Co₄Al₅Si (#12)
functional: DFT-PBEsol
Debye temperature from elastic constants: 577.8 K

LaFePtB₂ (#22)
functional: DFT-PBEsol
remark: doubtful: it relaxed to a cell whose proportions differ from the given one's by over 8%
Debye temperature from elastic constants: 408.3 K

PdNiSn (P21/m)
functional: DFT-PBEsol
Debye temperature from elastic constants: 279.7 K

La₃GaAl₄O₁₂ (#8)
functional: DFT-PBEsol
Debye temperature from elastic constants: 464.6 K